* cubic LiWIn26P26 [F-43m, #216]: r²SCAN calculated band gap 0.20 eV
* cubic ZrRuBeSi [F-43m, #216]: GGA-PBEsol enthalpy of formation -0.41 eV/atom
* AgIn27As27I [R3]: HSEsol net magnetization 0.00 μB per atom
* orthorhombic BaIn2Te4 [Cccm, #66]: r²SCAN+rVV10 signed distance to the hull of all other phases (positive above) 21 meV/atom
* monoclinic Ag2Au3Sc5O10 [C2/m, #12]: HSE calculated band gap 3.24 eV
* tetragonal La4Ni2O9 [P42/nnm, #134]: r²SCAN+U enthalpy of formation -2.82 eV/atom
* rhombohedral CeThO4 [R-3m, #166]: r²SCAN (on a learned potential's structures, which DFT didn't relax again where its forces were small, with any size correction from that potential's own relaxations) lowest energy barrier for long-range migration of interstitial Cu 1.84 eV
* YO(NO3) [C2/m]: HSE06+D3 V/N 13.0 Å3/atom
* triclinic AgBe6Au11O24 [P-1, #2]: r²SCAN+rVV10 net magnetization 0.00 μB per atom
* monoclinic ordered CoSe0.375S1.625 [Pm, #6]: r²SCAN rigidity modulus 58 GPa, Young's modulus (Y) 150 GPa
* monoclinic CuMg2GaW4O16 (010) [P2/c, #13], slab: large: the study of adsorption in HSE06 (starting from r²SCAN's structures) CO adsorption energy (HSE06) -0.90 eV
* monoclinic Hf5O9S [P21/c, #14]: G0W0 from r²SCAN calculated QP gap at the G0W0 level 3.61 eV